Calculated properties

According to r²SCAN+rVV10//rev-vdW-DF2, CH3C(CH2)CH2* dissociation to CH3C(CH)CH2* + H* at the (110) surface of tungsten (remark: not checked against measurements) has a reaction energy with each species adsorbed separately of -0.56 eV.
According to r²SCAN+rVV10, the reaction [C2H5O]* + HfI4 → I* + [C2H5O]HfI3 at a full inhibitor layer of ethanol (bound by EtOH + OH* → C2H5O* + H2O; 5.9 per nm²), less one molecule per cell, on a-HfO2 slab with 6.7 surface OH per nm² (1.19 nm² of surface per supercell) (remark: not checked against measurements; in the adsorbed product the ligand only bridges to the surface; one patch of a glass that a learned potential made) has a reaction energy with the products still adsorbed, referenced to the separated reactants of -1.37 eV.
At the RPBE//rev-vdW-DF2 level, SiClF2(ads) → SiClF(ads) + F(ads) on Si-terminated Mo3Si(110) (remark: not checked against measurements) shows a reaction energy with each species adsorbed separately of 0.37 eV.
At the rev-vdW-DF2 level, the reaction Ti(N(CH3)2)N* → Ti(N(CH3)2)* + N* on N/Ti-terminated TiN(100) (remark: this method puts whole depositions too far uphill) shows a reaction energy with each species adsorbed separately of 3.05 eV.
According to rev-vdW-DF2, the reaction SiF(CH3)2* → Si(CH3)2* + F* on Mo(110) (remark: not checked against measurements) has a reaction energy with each species adsorbed separately of 0.08 eV.
According to RPBE//rev-vdW-DF2, C2H5(a) → CH3CH(a) + H(a) on the Al-terminated (001) face of θ-CuAl2 (remark: not checked against measurements) has a reaction energy with each species adsorbed separately of 0.20 eV.
According to rev-vdW-DF2, the reaction CHCCHCHC* → CCHCHC* + CH* on Co(0001) (remark: not checked against measurements) has a reaction energy with each species adsorbed separately of 0.38 eV.
According to r²SCAN+rVV10, the reaction O-H* + WCl5 → O-WCl4* + HCl on Cu2O(100) slab with 5.6 bridge-bonded OH per nm² (native Cu oxide model) (1.43 nm² of surface per supercell) (remark: not checked against measurements) has a reaction energy with the products still adsorbed, referenced to the separated reactants of -2.10 eV, a reaction energy including product desorption, relative to the separated reactants of -1.71 eV and a desorption energy E_des of the gas-phase product of 0.39 eV.
At the optB88-vdW//rev-vdW-DF2 level, HCOOH* dissociation to HCOO* + H* at the (111) surface of copper (remark: not checked against measurements) shows a reaction energy with each species adsorbed separately of -0.38 eV.
According to r²SCAN+rVV10//rev-vdW-DF2, CN* dissociation to C* and N* on Ru(0001) at a precoverage of 3.9 CN nm⁻² (slab area 1.02 × 10⁻¹⁴ cm² per cell) (remark: not checked against measurements) has a reaction energy with each species adsorbed separately of -0.65 eV.
At the rev-vdW-DF2//r²SCAN+rVV10 level, the etch step (*O)(*Si)(*SiH)SiH + H(g) → (*O)(*SiH)SiH2 + *Si• (H• breaking the Si-Si back bond; O inserted in one of its back bonds) on Si(100)-(2×1), with one H on each dimer atom (1.18 nm² cell) (remark: not checked against measurements) shows an energy change on forming the product from the separated reactants of -1.59 eV.
At the r²SCAN+rVV10//rev-vdW-DF2 level, the bond-breaking step that turns adsorbed CH2NH2 into adsorbed CH2NH plus hydrogen adatom on Al/Ni-terminated NiAl(110) (remark: not checked against measurements) shows a reaction energy with each species adsorbed separately of -0.04 eV.
According to rev-vdW-DF2, the CH2CHCH* → CHCHCH* + H* step on the Si-terminated PtSi(011) slab (axes b < a < c) (remark: not checked against measurements) has a reaction energy with each species adsorbed separately of 0.27 eV.
At the HSE06-D3(BJ)//r²SCAN+rVV10 level, the reaction HexSH → C6H13S* + H* (by S-H scission, opening one of the surface's Si-O bonds; HexSH = hexanethiol) on methylated a-SiO2 (SiOCH model) with 2.8 Si-CH3 and 1.4 OH per nm² (1.45 nm² of surface per supercell) (remark: not checked against measurements; one patch of a glass that a learned potential made; the slab may have a lower form) shows a reaction energy with the products still adsorbed, referenced to the separated reactants of 0.77 eV.
At the optB88-vdW//rev-vdW-DF2 level, the reaction Al(Cp)* → Al* + (Cp)* on Al/Co-terminated CoAl(110) (remark: this method puts whole depositions too far uphill) shows a reaction energy with each species adsorbed separately of 0.53 eV.
According to r²SCAN+rVV10, the reaction Cl* + H* → HCl(g) (recombinative desorption) at two bonded surface atoms (Ge-Cl and Sn-H) on otherwise H-terminated Ge(110) (slab model with a 1.36 nm² lateral cell) (remark: not checked against measurements) has a ΔE to the non-interacting products (reaction energy) of 1.67 eV, a ΔE(ads. products), pre-desorption reaction energy of 1.43 eV and a desorption energy E_des (gaseous product) of 0.24 eV.